formula; symmetry; system; theory; remark; A_iso(¹⁷⁷Hf) [MHz]; ¹⁷⁷Hf dipolar HFC A_dip (A∥ = A_iso + 2A_dip) [MHz]
hafnium oxide HfO2; No. 29; fluorine-zirconium pair (F_O–Zr_Hf), charge 0, spin 1/2, on the O site with 3 Hf at a mean 2.10 Å, about C1 symmetry, nucleus: Hf with 7 O at 2.05 to 2.23 Å, 3.38 Å from the atom with the most spin; HSE06; "hardly checked against measurements for such a metal; the electron may be partly the host's own; the isotropic part lacks core polarization"; 25.0; -0.78
hafnium zirconium oxide HfZrO4; No. 7; cobalt replacing hafnium, polar orthorhombic phase, Hf and Zr in alternate (001) planes, charge +1, spin 1, about C1 symmetry, nucleus: Hf with 7 O at 2.01 to 2.55 Å, 4.09 Å from the atom with the most spin; PBEsol on HSE06 geometries; "hardly checked against measurements for such a metal; a lower, rearranged state exists; the ground state is unsure; another electronic state than HSE06's; the isotropic part lacks core polarization"; -3.28; -0.12